DFT results

## Y₄ZnGa₃ (Im3̄m, cubic)
Meep, on r²SCAN results
wire-grid extinction ratio at 365 nm: 25.4 dB
wire-grid transmittance at 365 nm: 68 %